cubic Au(111) on cubic ScPd3(111) was studied in r²SCAN+rVV10, where its work of separation equals 3.16 J/m², its shortest distance across equals 2.82 Å and its contact potential equals 0.89 eV.

Within r²SCAN+rVV10, tetragonal Cu2ZnGeSe4(001) on tetragonal PdSe(001) is found to have a work of separation of 0.86 J/m², a shortest distance across of 2.40 Å and an interface dipole of -0.29 eV.

Within r²SCAN+rVV10, tetragonal WSi2(110) on rhombohedral Ga2O3(0001) (remark: this method failed a lab check: work of separation) is found to have a work of separation of 1.31 J/m².

I41/a BaMoO4(001) on I4/mmm Sr3Ti2O7(001) was studied in r²SCAN+rVV10, where its work of separation equals 0.88 J/m², its shortest distance across equals 2.50 Å and its interface dipole equals 1.28 eV.

Within r²SCAN+rVV10, orthorhombic MoO3(100) on cubic BP(110) is found to have a work of separation of 1.01 J/m², a shortest distance across of 1.38 Å and an interface dipole of 1.06 eV.

Fm-3m VH2(110) on P21/c La2SiO5(010) was studied in r²SCAN+rVV10 (remark: this method failed a lab check: work of separation), where its work of separation equals 1.40 J/m².

orthorhombic Ag2BaSnS4(001) on cubic InSb(110) was studied in r²SCAN+rVV10, where its work of separation equals 0.30 J/m², its shortest distance across equals 2.88 Å and its interface dipole equals 0.31 eV.

Within r²SCAN+rVV10, a Tl(0001) coating on Nb2O5(100) (remark: this method failed a lab check: a work of adhesion's change between two substrates) is found to have a work of separation of 0.52 J/m², a work of adhesion (at most twice the metal's surface energy) of 0.52 J/m² and a contact angle of 83 degrees.